Compound & Case & Theory & Zero-point energy [eV] \\
\hline
gaseous Al(NMe3)⁺ & singlet, cation of: (trimethylamine)aluminium & ωB97X-D3(BJ) & 3.354 \\